DFT results

formula, method, GB resistance-area product (RA) [fΩ m²]
Ru (11-23) GB with V_Ru (loose site), "LDA (CP2K, on a learned potential's structure, grid ry: 600, mesh ang: 28, transmission mesh ang: 130)", 0.749